DFT results

With HSE (25% exact exchange in Si, 33% in Ge) defect energies with mass action, we obtain for gallium-doped silicon grown at 1200 °C with a dopant concentration of 10^20.36 cm⁻³ (remark: in holes, at the solubility limit) a log10 of the maximum achievable doping in cm⁻³ of 20.06.

With GGA-PBEsol, we obtain for a hydrogen interstitial in magnesium iridium platinum silicide MgIrPtSi2 (No. 129) an interstitial hydrogen binding energy of -0.56 eV, a partial atomic volume of a single added H atom of 2.5 Å^3 and a M_tot(host cell + one H atom) − M_tot(host cell) of 0.00 μ_B.

Calculations on stannic bromide (SnBr4) (No. 14) with r2SCAN+rVV10 yield a mass per unit volume of 4.11 g cm⁻³, an energy relative to the most stable decomposition products of -157 meV atom⁻¹ and an energy of cohesion of 2.62 eV/atom. When it is measured, the density is 3.7 g/cm³ (298 K) and the cohesive energy is 2.28 eV per atom (heats of formation).

With r2SCAN+rVV10, we obtain for CuSi2P3 (No. 44) a mass per unit volume of 3.32 g cm⁻³, an energy relative to the most stable decomposition products of 5 meV atom⁻¹ and an energy of cohesion of 4.33 eV/atom.

Calculations on the barium nickel silicide Ba2NiSi (No. 63) with r²SCAN yield a magnetization M of 0.00 μB/atom.

With r²SCAN, we obtain for Na3Al3(PO4)4 (No. 15) a mass per unit volume of 2.86 g cm⁻³, an energy relative to the most stable decomposition products of -10 meV atom⁻¹ and an energy of cohesion of 5.56 eV/atom.

With RPBE, we obtain for the (101) surface of neptunium iridium phosphide NpIrP (No. 109) a CH3 adsorption energy using the revised PBE functional of Hammer, Hansen and Nørskov of 0.49 eV.

With VASP (HSE06 single points, Freysoldt), we obtain for threefold vacancy beside Ge in ZrO2 at Δμ(O) = −3.9 eV a defect relaxation energy for the first captured electron of 1.63 eV, an optical trap energy of the first electron of 3.67 eV, an effective correlation energy U_eff of -0.525 eV and a BE of 0.486 eV.

Calculations on the (001) surface of strontium thorium nitride SrTh4N5 (No. 129) with r2SCAN+rVV10 yield a γ_surf of 0.58 J m⁻².

Calculations on CsPaO3 (Pm-3m) with r²SCAN yield a formation enthalpy of -3.31 eV/atom.

With r²SCAN, we obtain for the tin molybdenum sulfide SnMo6S8 (No. 10) (remark: the magnetic order is undecided) a magnetization M of 0.01 μB/atom.

With RPBE, we obtain for the (11-21) surface of DyRhBi (P-62m) a ΔE_H (RPBE) of -0.50 eV, a CH3 adsorption energy using the revised PBE functional of Hammer, Hansen and Nørskov of 0.59 eV and an E_ads(H) − E_ads(CH3) (RPBE) of -1.09 eV.